DFT results

| Formula | Symmetry | Case | Functional | Remark | Result |
|---|---|---|---|---|---|
| Al1 Bi1 O6 Ru2 | #146 | - | r2SCAN meta-GGA | - | density of electronic states g(E) within roughly 0.4 eV on either side of the Fermi level 0.379 states/eV per atom; spin polarization ratio near the Fermi energy -87.05 %; maximum atom-resolved spin moment 0.813 μB |
| Mo2 S1 Se3 | #156 | neutral selenium-on-sulfur antisite defect, 24-atom cell | r2SCAN+D3(BJ) | - | avg. 1NN radial relaxation around the defect (+ outward, − inward) 0.028 Å; greatest distance moved by any host atom 0.029 Å |
| Ru5 Ta1 Ti4 (110) | #123 | 8.7 Å film | r2SCAN meta-GGA | - | mean nearest-neighbor separation 2.584 Å; distance between the top and bottom atomic planes of the slab 6.752 Å; shortest interatomic distance d_min 2.480 Å |
| NaSrLaBr6 | P3 | neutral Br vacancy (next to 8 Br, 2 La, 1 Na and 1 Sr), 27-atom cell | r2SCAN-L | - | net spin magnetisation per cell 1 μB; maximum atom-resolved spin moment 0.239 μB |
| Ag1 Cl1 | - | (001)-oriented film, about 8 Å thick, with Na for the outermost Ag | HSE06 hybrid DFT | - | ionization potential (IP) 5.67 eV |
| Br4 K1 O1 Os1 | #12 | free-standing 2D crystal, 1 layer | HSE06+D3(BJ) | - | calculated VBM–CBM gap 0.00 eV |
| hexagonal GaTe | - | niobium on the gallium site, 1 in 16 | optB88-vdW | doubtful: a missing or small moment may come from starting with too little spin, or none | calculated ε(lowest unoccupied) − ε(highest occupied) 0.000 eV |
| Ba2 Hf1 O4 (001) | #139 | 6.7 Å film | DFT-LDA | doubtful | calculated smallest direct gap 3.318 eV |